First-principles data

Crystal & System & Functional & Remark & Result \\
\hline
α-quartz SiO2(0001) with 9.7 geminal silanols per nm² & band of the symmetric Hf-Cl stretch of Cl bonded to Hf (one mode per cell) at the reacting site after the step O-H* + HfCl4 → O-HfCl3* + HCl, 1.4 nm² cell & DFT (PBEsol) & not checked against measurements; the product may have lower forms; less sure, as it couples to atoms that were held & IR intensity per cell with the field normal to the surface 11 km/mol \\
bare surface of amorphous InGaZnO4 & band of the umbrella of CH3 bonded to Ga (mixed with the umbrella of CH3 bonded to two Zn; one mode per cell) at the reacting site after the step AlMe2* → AlMe* + Me* (earlier: AlMe3 monomer dissociates at its bond to Me), slab model with a cell area of 1.2 nm² & DFT (PBEsol) & not checked against measurements; one small patch, and a learned potential made the glass; the product may have lower forms; rough, from few k-points & in-plane IR intensity per cell (x + y) 0.9 km/mol \\
hydroxylated m-HfO2(-111) with 2.3 terminal and 2.3 bridging OH groups per nm² & band of the wag of H bonded to Hf and Si (mixed with the bend of SiH bonded to Hf and two O; bend of OH bonded to two Hf; the higher in wavenumber of 2 such; one mode per cell) at the reacting site after the step O-H* + SiH3(NSi2H6) → O-SiH3* + disilazane, slab model with a cell area of 1.3 nm² & rev-vdW-DF2 & not checked against measurements; the product may have lower forms & IR intensity per cell with the field normal to the surface 0.4 km/mol \\
(0001) face of beta-Si3N4 carrying 6.0 NH2 sites and 6.0 NH sites per nm² & band of the bend of SiH bonded to two Cl and N (mixed with the bend of NH bonded to two Si; the higher in wavenumber of 2 such; one mode per cell) at the reacting site after the step N-H* + SiHCl3 → N-SiHCl2* + HCl, slab model with a cell area of 1.5 nm² & DFT (PBEsol) & not checked against measurements; the product may have lower forms; rough, from few k-points & in-plane IR intensity per cell (x + y) 46 km/mol \\